With HSE06, we obtain for the (010) facet of CuGe2P3 [#9] (film 11.3 angstroms in thickness) an electron affinity χ of 4.69 eV.

With WC, we obtain for the (001) facet of InGaAl2O6 [#15] (film 7.8 angstroms in thickness) an electron affinity χ of 5.37 eV.